{"compound": "low-cristobalite SiO2(101) with 4.9 F per nm²", "system": "ligand transfer F* + AlF(CH3)2 → CH3* + AlF2(CH3), which hands CH3 to a top Si atom (originally bonded to 3 O and 1 F), 1.63 nm^2 surface supercell", "method": "rev-vdW-DF2//r2SCAN+rVV10", "remark": "r2SCAN+rVV10 missed its lab check on barriers; a higher saddle may lie on the way", "forward activation barrier starting from the adsorbed reactant [eV]": 0.82, "ETS relative to the separated reactants [eV]": 0.37, "reverse activation barrier relative to an intermediate [eV]": 1.57, "overall barrier height with desorption, max(Ej − Ei) for state j after state i [eV]": 0.82}